Calculated properties

* C-type O3Y2, nickel dopant on an yttrium site, charge -2, spin 1/2, on the Y site with 6 O at a mean 2.28 Å, about C1 symmetry, nucleus: Ni with 3 O at 2.01 to 2.06 Å, part of the defect and with the most spin: DD-PBE0 on HSE06 geometries (remark: transition-metal guests' couplings missed their lab check; the orbital term is left out, and may be large) axial nickel-61 hyperfine coupling constant b (convention A∥ = a + 2b) 73.3 MHz
* antiferrodistortive O3SrTi, nickel dopant on a titanium site, charge -2, spin 1, about C4h symmetry, nucleus: Ni with 6 O at 2.04 Å, part of the defect and with the most spin: DD-PBE0 on HSE06 geometries (remark: transition-metal guests' couplings missed their lab check; some of the distortion may be the host's own; the orbital term is left out, and may be large) axial nickel-61 hyperfine coupling constant b (convention A∥ = a + 2b) -0.03 MHz